Computed values

Compound	Space group	Theory	Result
La2MgFeO6	C2/m	r²SCAN+U	effective mass of holes in a direction inclined at 19° to [101] 3.7 mₑ; effective mass of holes in a direction inclined at 16° to [10−1] 11 mₑ
AcNiIrO6	P312	r²SCAN+U	hole effective mass in the ab plane 13 mₑ; mh* (∥ c) 4.3 mₑ
Ba7Bi(BO3)6	R-3	DFT-r2SCAN	hole effective mass in the ab plane 25 mₑ; mh* (∥ c) 18 mₑ
Ba5NbN4F2	Amm2	DFT-r2SCAN	b-axis hole mass mh,b 1.6 mₑ; mh* (∥ c) 4.3 mₑ; a-axis hole effective mass 15 mₑ
SnSb3(PO4)4	Pm	DFT-r2SCAN	b-axis hole mass mh,b 2.2 mₑ; hole eff. mass (17° from a) 37 mₑ
MoS2Cl3	P21/c	r²SCAN+U+rVV10	b-axis hole mass mh,b 1.3 mₑ; effective mass of holes in a direction inclined at 31° to [101] 11 mₑ; effective mass of holes in a direction inclined at 12° to [10−1] 14 mₑ
Rb4NpO6	R-3c	DFT-r2SCAN	hole effective mass in the ab plane 30 mₑ; mh* (∥ c) 40 mₑ
Li2IrO3 (lithium iridate)	C2/c	DFT-r2SCAN	hole mass 7° off the c-axis 7.8 mₑ; effective mass of holes at 7° to the bc-plane normal 16 mₑ; b-axis hole mass mh,b 22 mₑ